MACE-MPA-0 (machine-learned potential) predicts that Zr4CoAu [I422] has an elastic constant C44 of 27.71 GPa. DFT (PBE) gives GaAlNP [R3m] an elastic constant C44 of 51.71 GPa.